Calculated properties

Task: estimate the AM05 result for half-Heusler HfPtGe (space group F-43m).
Answer: mean electron effective mass 1.01 m_e